| Crystal | Symmetry | System | Theory | Remark | Result |
|---|---|---|---|---|---|
| Mg3HgS4 | Cmmm | neutral S-on-Hg antisite, 32-atom cell | HSE06 | - | computed max. energy gap near E_F 1.097 eV; computed electronic gap between occupied and empty levels 1.097 eV |
| triclinic LuGaB₂O₅N | P1 | mid pair | r2SCAN | - | net spin magnetic moment per cell 2 Bohr magnetons; largest on-site spin moment 0.511 Bohr magnetons; binding energy E_b of the defect pair (negative for attraction) 0.029 eV |
| rhombohedral Co-Cu-Sn compound CoCuSn₆ | R3̄ | - | PBEsol | - | lowest zone-centre optic mode frequency (negative when imaginary) 33.65 1/cm |
| monoclinic ordered Hf₀.₂₅Zr₀.₇₅N | C2/m | carbon substitutional on nitrogen (C_N) (next to 1 Hf and 5 Zr), 12.5% C-doped | r2SCAN | - | a 10.75 Å; cell parameter along the b axis 3.239 Å; c-axis lattice parameter 5.624 Å; average distance from the dopant site to its 6 nearest neighbors 2.272 Å; relative change in volume per atom 1.070 % |
| monoclinic ordered Mg₀.₅Cd₀.₅Se₀.₇₅Te₀.₂₅ | C2 | sulfur substitutional on selenium (S_Se) (site 2 of 2), site fraction 1/12 | BEEF-vdW | - | computed max. energy gap near E_F 1.552 eV; computed electronic gap between occupied and empty levels 1.552 eV |
| CdZn4Se4Te | Imm2 | (010) surface, 4.1 Å film | PET-MAD-S 1.6 (machine-learned potential) | - | E_surf 0.33 J m⁻² |
| tetragonal Zr-Rh-Al compound ZrRh₅Al₄ | P4/mmm | (110) surface plane, d_slab = 8.4 Å | HSE06 | doubtful: it includes the strain energy of another functional's geometry | E_surf 2.16 J m⁻² |
| Cr3N | P6322 | - | r2SCAN+rVV10 | - | ΔE_f -0.13 eV/atom |
| cubic Mg-Ni compound MgNi₂ | Fd3̄m | manganese substitutional on nickel (Mn_Ni), site fraction 1/16 | PBEsol | - | substitution energy E_sub 0.51 eV |
| La2GaTe | Cmcm | Al substituting for Ga, 1 in 8 | r2SCAN | - | substitution energy E_sub 0.49 eV |
| Ca2Pt4CuGe3 | P-4m2 | neutral Pt vacancy (site 2 of 3), 30-atom cell, from the pure elements | r2SCAN | - | defect formation enthalpy ΔH_f 1.23 eV |
| rhombohedral Sr-Au-Al compound Sr₃Au₂Al₇ | R3̄m | - | PBEsol | - | electronic DOS in a window of about ±0.4 eV centered on the Fermi energy 0.417 states/eV per atom; Voigt–Reuss–Hill shear modulus 42.77 GPa; VRH-averaged elastic modulus E 105.3 GPa; C11 112.9 GPa; C12 31.21 GPa; C13 41.38 GPa |
| ThCd2 | P6/mmm | (11-20) surface, 7.5 Å film | r2SCAN | - | avg. NN distance r_NN 3.084 Å; z_max − z_min of the slab's atomic positions 5.370 Å; separation of the closest pair of atoms 2.942 Å |
| trigonal ordered NbMoS₃.₅Se₀.₅ | P3m1 | neutral sulfur-site vacancy (V_S) (site 7 of 7), vs. pure elements, 36 atoms/cell | LDA | doubtful: it includes the strain energy of another functional's geometry | defect formation enthalpy ΔH_f 3.12 eV |
| monoclinic ordered Ga₀.₂₅Al₀.₇₅As₀.₆₂₅Sb₀.₃₇₅ | Cm | neutral gallium-site vacancy (V_Ga) (next to 2 As and 2 Sb), simulation box of 32 atoms | r2SCAN | - | computed electronic gap between occupied and empty levels 0.000 eV |
| rhombohedral vanadium chromium tin telluride (V₃CrSnTe₈) | R3m | - | r2SCAN | - | electronic DOS in a window of about ±0.4 eV centered on the Fermi energy 0.312 states/eV per atom; spin polarization near the Fermi level 64.10 %; largest on-site spin moment 3.336 Bohr magnetons |
| rhombohedral iron antimonide (Fe₂Sb₃) | R3̄c | (101̄1) surface plane, d_slab = 7.8 Å | HSE06 | - | computed band gap 0.00 eV |
| monoclinic magnesium silver fluoride (MgAgF₄) | P2₁/c | neutral magnesium-site vacancy (V_Mg), simulation box of 24 atoms | r2SCAN | doubtful: the average over energy may be far from the value at the Fermi level itself, and can even change the other way | electronic DOS in a window of about ±0.4 eV centered on the Fermi energy 0.328 states/eV per atom |
| monoclinic Sr-Pt-Pd compound Sr₃PtPd₈ | C2/m | cadmium substitutional on palladium (Cd_Pd) (7-fold site), site fraction 1/24 | r2SCAN | - | a 9.493 Å; cell parameter along the b axis 5.487 Å; c-axis lattice parameter 9.530 Å; average distance from the dopant site to its 7 nearest neighbors 2.749 Å; relative change in volume per atom 1.001 % |
| trigonal Lu₂O₂Se | P3̄m1 | (112̄0) surface plane, d_slab = 3.7 Å | r2SCAN | - | CBM depth below vacuum 2.63 eV |
| Cu3AgCd2Si2Te8 | C2 | - | HSE06 | - | ΔE_f -0.30 eV/atom |
| rhombohedral barium nickel oxide (Ba₃NiO₄) | R3̄c | titanium substitutional on nickel (Ti_Ni), site fraction 1/4 | BLYP | - | net spin magnetic moment per cell 6 Bohr magnetons |
| triclinic Gd₂Ge₂O₇ | P1 | - | HISS | - | computed max. energy gap near E_F 6.469 eV; computed electronic gap between occupied and empty levels 6.469 eV; largest on-site spin moment 6.938 Bohr magnetons |
| rhombohedral Ca-Mg-La compound Ca₃Mg₈La | R3m | neutral calcium self-interstitial (Caᵢ), simulation box of 48 atoms | r2SCAN | - | maximum host-atom displacement 0.970 Å |
| monoclinic LiAlP₂S₆ | C2/c | isolated sheet, 1-layer slab | r2SCAN+D3(BJ) | - | CBM depth below vacuum 3.43 eV |
| InGa2BAs4 | R3m | Zn substituting for In, 1 in 4 | r2SCAN+SOC | - | electronic DOS in a window of about ±0.4 eV centered on the Fermi energy 0.100 states/eV per atom |
| hexagonal hafnium telluride (HfTe) | P6̄m2 | (112̄0) surface plane, d_slab = 5.5 Å | r2SCAN+SOC | - | work function φ 3.71 eV |
| monoclinic Sr₂ZnO₂I₂ | C2/m | aluminum substitutional on zinc (Al_Zn), site fraction 1/6 | r2SCAN | - | net spin magnetic moment per cell 1 Bohr magnetons; largest on-site spin moment 0.068 Bohr magnetons |
| tetragonal Ta-Mo compound Ta₂Mo₃ | P4/mmm | (110) surface plane, d_slab = 9.0 Å | r2SCAN+SOC | doubtful: it includes the strain energy of another functional's geometry | E_surf 2.94 J m⁻² |
| monoclinic strontium platinum phosphide (SrPt₄P₆) | C2/c | yttrium substitutional on strontium (Y_Sr), site fraction 1/4 | PET-MAD-S 1.6 (machine-learned potential) | - | substitution energy E_sub -0.63 eV |
| trigonal NaFeO₆I | P312 | (112̄0) surface plane, d_slab = 5.0 Å | PBEsol+U | doubtful: it includes the strain energy of another functional's geometry | E_surf 0.76 J m⁻² |
| Sr2CaCu2 | P4/mbm | neutral Sr-on-Ca antisite, 30-atom cell, from the pure elements | PET-OMat-S (machine-learned potential) | - | defect formation enthalpy ΔH_f 0.15 eV |